1. monoclinic ZrO2 in P21/c, Ti on Zr's site, charge -2, spin 1, about C1 symmetry, nucleus: Zr with 7 O at 1.98 to 2.32 Å, 3.93 Å from the atom with the most spin: HSE06 (remark: hardly checked against measurements for such a metal; the isotropic part is numerically unsure by about 3 MHz; the isotropic part lacks core polarization) isotropic ⁹¹Zr hyperfine coupling a 1.32 MHz